Crystal  Space group  System  Method  Remark  Result
ordered Sc$_{0.25}$Al$_{0.75}$N  P-43m  -  hybrid DFT (HSE06)  -  G$_{VRH}$ 88.92 GPa; E$_{VRH}$ 231.1 GPa; energy relative to the composition-weighted average of AlN and ScN in their F-43m forms 88.43 meV atom⁻¹; Poisson's ratio ν$_{H}$ in the Hill approximation 0.299; polycrystalline longitudinal sound velocity 9.657 km/s; transverse acoustic velocity v$_{T}$ in polycrystalline form 5.170 km/s
GaAuGeSe$_{4}$  C2  -  hybrid DFT (HSE06)  -  calculated bandgap 1.7 eV
Cu$_{2}$AuPd$_{5}$  I4/mmm  -  DFT-LDA  doubtful: it includes the strain energy of another functional's geometry  formation energy from the elements 0.0 eV per atom
InCuNiHf  P-3m1  neutral Cu$_{\mathrm{Ni}}$ center, pure-element reservoirs, 32-atom supercell  hybrid DFT (HSE06)  doubtful: it includes the strain energy of another functional's geometry  formation energy E$_{f}$ 0.4 eV
Co4Ni5  I4/mmm  (100) surface, 7.4 Å film  r²SCAN+SOC  -  work function 4.5 eV
D03 GaFe$_{3}$  Fm-3m  Bi$_{\mathrm{Ga}}$ center, 1 out of 8  DFT (r2SCAN)  -  lattice constant a 5.844 Å; average distance from the impurity site to the 8 nearest atoms 2.643 Å; relative change in volume per atom 2.595 %
NaAgC2  P4/mmm  -  HSEsol  -  calculated bandgap 1.8 eV
Zn$_{2}$Rh$_{4}$Sr$_{3}$  -  (001)-oriented film, roughly 8 angstroms thick, using the ordered phase's crystallographic axes  DFT (PBEsol)  -  DOS within ~0.2 eV of E$_{F}$ 1.006 states/eV per atom
NbW$_{2}$TiSe$_{8}$  P-6m2  Mo$_{\mathrm{W}}$ center, 1 out of 8  hybrid DFT (HSE06)  doubtful: the cells may differ in a second way, such as a distortion that only some of them made, so their differences needn't come from the stated change  DOS within ~0.4 eV of E$_{F}$ 0.217 states/eV per atom
MoBaSbO$_{6}$  P312  neutral Ba$_{\mathrm{i}}$ center, periodic cell with 27 atoms  hybrid DFT (HSE06)  -  DOS within ~0.4 eV of E$_{F}$ 0.185 states/eV per atom
ordered Ba$_{0.5}$Sr$_{0.5}$Cl$_{2}$(11-20) slab  R-3m  7.5 Å thick film  DFT (PBEsol)  -  calculated bandgap 4.5 eV
Sn$_{4}$AuSb  C2/c  -  WC  doubtful: it includes the strain energy of another functional's geometry  formation energy from the elements 0.0 eV per atom
GaAl2PAs2  Immm  (100) surface, 3.6 Å film  DFT-LDA  -  conduction band minimum below the vacuum level 4.9 eV
AlPdLu  P31m  Ag$_{\mathrm{Pd}}$ center (6-fold site), 1 out of 9  rev-vdW-DF2  doubtful: it includes the strain energy of another functional's geometry  ΔE$_{sub}$ 1.6 eV
ordered V$_{2}$Ge$_{0.5}$Si$_{0.5}$N  P-6m2  Ga$_{\mathrm{Ge}}$ center, 1 out of 4  DFT (PBEsol)  -  DOS within ~0.4 eV of E$_{F}$ 0.756 states/eV per atom
SnAlMn$_{4}$C$_{2}$  P-6m2  neutral V$_{\mathrm{Al}}$ center, periodic cell with 32 atoms  DFT (r2SCAN)  not the ground state; doubtful  net spin magnetic moment per cell 41.34 μB
CdY$_{2}$Ge$_{2}$  P4/mbm  -  DFT-LDA  -  DOS within ~0.4 eV of E$_{F}$ 0.326 states/eV per atom
ordered Cd$_{0.2}$Zn$_{0.8}$S$_{0.4}$Se$_{0.6}$  R3m  -  Stillinger-Weber (force field)  -  C$_{44}$ 32.43 GPa; Poisson's ratio ν$_{H}$ in the Hill approximation 0.294; polycrystalline longitudinal sound velocity 4.832 km/s; transverse acoustic velocity v$_{T}$ in polycrystalline form 2.610 km/s; Debye temperature derived from elastic moduli 306.6 K
Rh$_{6}$IrFe$_{2}$  C2/m  -  DFT (r2SCAN)  -  shortest nearest-neighbor distance 2.621 Å
calcium fluorotitanate (CaTiF$_{6}$)  Fm-3m  (110) face, 11.6 Å thick film  SCAN  -  conduction band minimum below the vacuum level 4.9 eV
MoNiAl10  R-3  Fe substituting for Ni, 1 in 4  hybrid DFT (HSE06)  -  DOS within ~0.4 eV of E$_{F}$ 0.363 states/eV per atom
Sn$_{3}$Ti$_{2}$Se$_{10}$  P-1  Al$_{\mathrm{Sn}}$ center (site 2 of 2), 1 out of 6  r²SCAN+D3(BJ)  -  DOS within ~0.4 eV of E$_{F}$ 0.294 states/eV per atom
CoRu$_{5}$Nb$_{4}$(110) slab  C2/m  11.9 Å thick film  DFT (PBEsol)  -  DOS within ~0.2 eV of E$_{F}$ 0.810 states/eV per atom
Co$_{3}$Mn$_{2}$Ge  P-3m1  -  PET-OMat-S (machine-learned potential)  -  formation energy from the elements -0.2 eV per atom
NiScGe(010) slab  Pnma  8.1 Å thick film  DFT (r2SCAN)  -  mean NN distance 2.469 Å; film thickness (nucleus to nucleus) 6.607 Å; shortest nearest-neighbor distance 2.349 Å
benitoite-type BaSi$_{4}$O$_{9}$  -  W$_{\mathrm{Si}}$ center (4-fold site), 1 out of 8  hybrid DFT (HSE06)  doubtful  largest atomic spin magnetic moment 0.973 μB
AgMnBr3  C2/m  -  rev-vdW-DF2  -  largest atomic spin magnetic moment 4.361 μB
TmCrO4  I41/amd  -  N12-SX  doubtful: the run may have ended in a false, metastable or unconverged electronic or spin state  largest atomic spin magnetic moment 2.001 μB
Hf3P  I-4  (110) surface, 15.0 Å film  hybrid DFT (HSE06)  doubtful: it includes the strain energy of another functional's geometry  E$_{surf}$ 2.0 J/m^2
Cd$_{2}$Dy  P6/mmm  -  DFT (PBEsol)  -  volume 24 Å3/atom
AuBa$_{2}$O$_{2}$I(11-20) slab  R-3m  10.8 Å thick film  hybrid DFT (HSE06)  -  calculated smallest valence-to-conduction band gap at the same k-point 3.083 eV
Sr6Zn5Al  Cmmm  (100) surface, 8.1 Å film  DFT (r2SCAN)  -  E$_{surf}$ 0.6 J/m^2